First-principles data

compound; space group; functional; result
double perovskite Sr2FeOsO6; -; r2SCAN+U; "calculated density 7.05 g/cc; decomposition energy ΔEd (compound minus competing phases) -71 meV/atom"
orthorhombic Hf1 Se1; Pnma; r2SCAN+rVV10; "shear modulus of elasticity 71 GPa; modulus of elasticity in tension 180 GPa"